DFT results

- amorphous SiO₂ with 4.1 OH/nm², reaction O-H* + RuCpEt(CO)2 → O-RuEt(CO)2* + CpH (RuCpEt(CO)2 = dicarbonyl(cyclopentadienyl)(ethyl)ruthenium) at a full inhibitor layer of bis(dimethylamino)dimethylsilane (bound by SiMe2(NMe2)2 + H* → SiC4H12N* + C2H7N; 2.1 per nm²), less one molecule per cell,, 1.45 nm² periodic slab, gas held at 10 Pa: transition-state theory on optB88-vdW//r2SCAN+rVV10 (remark: not checked against measurements; one patch of a glass that a learned potential made; the reference layer relaxed to a lower form; the slab has a lower form; with estimated vibrations) log10 of the rate constant of the reaction from the adsorbed state in s⁻¹ (250 °C) -6.4
- amorphous HfO2 with 6.7 OH per nm², reaction O-H* + HfCl4 → O-HfCl3* + HCl at a full inhibitor layer of octylphosphonic acid (bound by OctPO3H2 + OH* → PC8H17O3* + H* + H2O; 5.0 per nm²), 1.19 nm² cell, gas at 10 Pa: transition-state theory on HSE06-D3(BJ)//r2SCAN+rVV10 (remark: not checked against measurements; a surface atom is drawn up, over an unknown barrier; from a constrained structure, not a true saddle; one patch of a glass that a learned potential made; the reference layer relaxed to a lower form; with estimated vibrations) log10 of the rate constant of the reaction from the adsorbed state in s⁻¹ (250 °C) -40.3
- bare W(110) slab, reaction SiH2I2 → SiH2I* + I* at a full inhibitor layer of butanethiol (bound by BuSH → C4H9S* + ½ H2; 6.1 per nm²), less one molecule per cell,, 1.48 nm² periodic slab, gas held at 10 Pa: transition-state theory on rev-vdW-DF2//r2SCAN+rVV10 (remark: not checked against measurements; from a constrained structure, not a true saddle; the inhibitors move aside, over an unknown barrier; the reference layer relaxed to a lower form; the top may be a constrained point on the way into the layer; with estimated vibrations) log10 of the rate constant of the reaction from the adsorbed state in s⁻¹ (400 °C) 9.4
- bare Cu(111) slab, reaction [C3H7O]* + HfCp(NMe2)3 → NMe2* + [C3H7O]Hf(C5H5)(NMe2)2 (HfCp(NMe2)3 = (cyclopentadienyl)tris(dimethylamido)hafnium) at a full inhibitor layer of isopropanol (bound by iPrOH → C3H7O* + ½ H2; 3.4 per nm²), 1.48 nm² periodic slab, gas held at 10 Pa: transition-state theory on rev-vdW-DF2//r2SCAN+rVV10 (remark: not checked against measurements; an unconfirmed saddle; with estimated vibrations) log10 of the rate constant of the reaction from the adsorbed state in s⁻¹ (250 °C) -4.9